gas-phase ion-pair formation e⁻ + Te(NH2)(NHtBu) → Te(NH2)⁻ + NHtBu⁺ (rearranged) + e⁻
functional: B2GP-PLYP-D3(BJ)//ωB97X-D3(BJ)
remark: not checked against measurements
E_th (thermochemical, 0 K): 5.56 eV

the gas-phase dissociative ionization e⁻ + c-C4H3F5 → C4H2F5⁺ (SMILES FC1[CH]C(F)(F)C1(F)F) (rearranged) + H + 2 e⁻, parent molecule: 1,1,2,2,3-pentafluorocyclobutane
functional: CCSD(T)//ωB97X-D3(BJ)
E_th (thermochemical, 0 K): 12.58 eV

the gas-phase ion-pair formation e⁻ + Mo(EtCp)H2 → MoH2⁺ (rearranged) + EtCp⁻ + e⁻
functional: CCSD(T)//ωB97X-D3(BJ)
remark: not checked against measurements
E_th (thermochemical, 0 K): 8.91 eV

the gas-phase dissociative ionization e⁻ + Pt(OH)(dmap) → Pt(dmap)⁺ + OH + 2 e⁻, dmap: 1-dimethylamino-2-propoxo
functional: r2SCAN-D4//ωB97X-D3(BJ)
remark: not checked against measurements
E_th (thermochemical, 0 K): 10.38 eV

gas-phase dissociative ionization e⁻ + SnMe3(NiPr2) → SnMe2(NiPr2)⁺ + CH3 + 2 e⁻
functional: ωB97M-V//ωB97X-D3(BJ)
remark: not checked against measurements
E_th (thermochemical, 0 K): 8.67 eV

the gas-phase dissociative ionization e⁻ + Te(NH2)(NHtBu) → Te(NH2) + NHtBu⁺ (rearranged) + 2 e⁻
functional: PBE0-D3(BJ)//ωB97X-D3(BJ)
remark: not checked against measurements
E_th (thermochemical, 0 K): 7.02 eV

gas-phase dissociative electron attachment e⁻ + Sn(hmds)(OH) → Sn(hmds) + OH⁻, hmds: bis(trimethylsilyl)amido
functional: PBE0-D3(BJ)//ωB97X-D3(BJ)
remark: not checked against measurements
E_th (thermochemical, 0 K): 2.29 eV

gas-phase electron-impact cleavage of Pt(NH2)(acac) into Pt(NH2)⁺ plus neutral acetylacetonate with 2 e⁻ in the final state, acac: acetylacetonato
functional: B2GP-PLYP-D3(BJ)//ωB97X-D3(BJ)
remark: not checked against measurements
E_th (thermochemical, 0 K): 12.23 eV

gas-phase ion-pair formation e⁻ + Ta(NtBu)(NMe2)3 → Ta(NtBu)(NMe2)2⁻ + NMe2⁺ (rearranged) + e⁻
functional: r2SCAN-D4//ωB97X-D3(BJ)
remark: not checked against measurements
E_th (thermochemical, 0 K): 9.31 eV

gas-phase dissociative electron attachment e⁻ + HfCl4(NCMe) → HfCl3(NCMe) + Cl⁻, NCMe: acetonitrile
functional: CCSD(T)//ωB97X-D3(BJ)
remark: not checked against measurements
E_th (thermochemical, 0 K): 1.12 eV

dipolar dissociation (DD) channel e⁻ + BCl2(NiPr2) → Cl⁻ + [BCl(NiPr2)]⁺ + e⁻ (gas phase)
functional: ωB97M-V//ωB97X-D3(BJ)
remark: not checked against measurements
E_th (thermochemical, 0 K): 7.33 eV

gas-phase dissociative electron attachment e⁻ + BCl(NMe2)2 → BCl(NMe2) + NMe2⁻
functional: CCSD(T)//ωB97X-D3(BJ)
remark: not checked against measurements
E_th (thermochemical, 0 K): 4.27 eV

gas-phase EI fragmentation pathway MgH(NiPr2) + e⁻ → [MgH]⁺ + NiPr2 + 2e⁻
functional: CCSD(T)//ωB97X-D3(BJ)
remark: not checked against measurements
E_th (thermochemical, 0 K): 10.14 eV

gas-phase dissociative ionization e⁻ + Ir(iPr-amd)(C2H4) → Ir(iPr-amd)⁺ + C2H4 + 2 e⁻, iPr-amd: N,N'-diisopropylacetamidinato
functional: ωB97M-V//ωB97X-D3(BJ)
remark: not checked against measurements
E_th (thermochemical, 0 K): 8.37 eV

gas-phase dissociative ionization e⁻ + Hf(NH2)(NMe2) → Hf(NH2) + NMe2⁺ (rearranged) + 2 e⁻
functional: B2GP-PLYP-D3(BJ)//ωB97X-D3(BJ)
remark: not checked against measurements
E_th (thermochemical, 0 K): 9.80 eV

gas-phase dissociative ionization e⁻ + LaCp2(SiH3) → LaCp2 + SiH3⁺ + 2 e⁻
functional: PBE0-D3(BJ)//ωB97X-D3(BJ)
remark: not checked against measurements
E_th (thermochemical, 0 K): 10.76 eV